Computed values

| crystal | case | functional | remark | result |
|---|---|---|---|---|
| a-InGaZnO4 cooled at a rate of 3 × 10¹² K/s | Zn atom (neighbours O at 1.92, 1.99, 2.01 and 2.25 Å; nearest metal Zn at 3.04 Å; 3.04 Å from the defect) at an O vacancy (charge +2; the missing O was bonded to 1 In, 1 Ga and 2 Zn; nearest metals Zn at 1.8 Å, Zn at 1.8 Å, Ga at 2.7 Å, In at 3.0 Å and Zn at 3.0 Å) | HSE06 ΔSCF on r2SCAN geometries | not checked against measurements; a learned potential made the glass; includes a lasting rearrangement of the glass; without the cell's charged background, about 0.2 eV higher per unit of positive charge | Zn 2p XPS binding energy shift vs. the mean over Zn atoms in the defect-free film 0.76 eV |
| NH3 on α-quartz SiO2(0001) with 9.7 F per nm² | non-dissociative adsorption, θ = 0.70 nm⁻² | CCSD(T)-corrected RPA+rSE//r2SCAN+rVV10 | not checked against measurements | adsorption energy, negative when adsorption is favourable -0.56 eV |
| clean (0001) surface of ruthenium | reaction Hf(NEtMe)4 → C12H31HfN4* + H* (by C-H scission; Hf(NEtMe)4 = tetrakis(ethylmethylamido)hafnium) at a full inhibitor layer of bis(dimethylamino)dimethylsilane (bound by SiMe2(NMe2)2 → SiC6H17N2* + ½ H2; 1.9 per nm²), less one molecule per cell,, supercell area of 1.57 nm² | optB88-vdW//r2SCAN+rVV10 | not checked against measurements | apparent barrier (transition state vs. separated reactants) -0.62 eV; ΔE‡ (from the adsorbed state) 0.96 eV; inhibitor-induced shift in transition-state energy (inhibited minus uninhibited surface, each at its best site) 2.01 eV; reaction energy to the adsorbed products, relative to the separated reactants -1.27 eV |
| clean (-111) surface of monoclinic HfO2 | one impact of a neutral 25 eV Ar atom, normally incident, aimed 0.83 Å from O at depth 1.0 Å and 1.46 Å from Hf at depth 1.5 Å, substrate temperature 0 K, depths relative to the highest substrate atom, negative above it | r2SCAN molecular dynamics | one trajectory, not a mean | E_kin,proj(t = 37.7 fs) 2.14 eV; E_kin,proj(t = 53.6 fs) 2.74 eV; E_kin,proj(t = 78.8 fs) 1.49 eV; E_kin,proj(t = 102.8 fs) 1.78 eV; E_kin,proj(t = 144.8 fs) 1.87 eV; E_kin,proj(t = 165.8 fs) 1.87 eV |